First-principles data

At the r2SCAN level, the LaGaTeO<sub>6</sub> (10-10) surface (space group P-31c, #163) (terminated by Ga (out of GaTe), with half a plane of O, half a plane of O, Te (out of GaTe) and La<sub>2</sub>O<sub>4</sub> beneath) shows an outer atoms move out from slab middle (Ga) of -0.38 Å. According to r2SCAN, the (100) surface of BeSe (space group P42/mnm) (ending in Be over Se) has an outer atoms move out from slab middle (Be) of -0.56 Å. According to r²SCAN+rVV10, the Mg<sub>2</sub>CdZn<sub>2</sub>Te<sub>5</sub> (001) surface (space group I-4m2, #119) (terminated by half a plane of Cd, with Te beneath) has an outer atoms move out from slab middle (Cd) of -1.41 Å. According to r²SCAN+U+rVV10, the rubidium nickel tribromide (10-10) surface (space group P6<sub>3</sub>/mmc, #194) (RbBr-terminated, with 2 Br beneath) has an outer atoms move out from slab middle (Br) of 0.00 Å and an outer atoms move out from slab middle (Rb) of -0.35 Å. According to r2SCAN, the layered perovskite Sr<sub>2</sub>VO<sub>4</sub> (101) surface (terminated by half a plane of O, with Sr beneath) has an outer atoms move out from slab middle (O) of -0.01 Å. At the r2SCAN level, the Ag<sub>6</sub>CoF<sub>12</sub> (11-20) surface (space group R-3, #148) (Ag-terminated, with F beneath) shows an outer atoms move out from slab middle (Ag) of -0.95 Å. At the r2SCAN level, the (001) surface of ScPtZn2 (space group Pmmn) (ending in 2 Zn over Pt) shows an outer atoms move out from slab middle (Zn) of -0.01 Å. According to r2SCAN, the InAl<sub>11</sub>O<sub>17</sub> (10-10) surface (space group P6<sub>3</sub>/mmc, #194) (terminated by In (out of InAl<sub>6</sub>O<sub>3</sub>), with half a plane of O, Al<sub>6</sub>O<sub>3</sub> (out of InAl<sub>6</sub>O<sub>3</sub>) and 2 O beneath) has an outer atoms move out from slab middle (In) of 0.25 Å.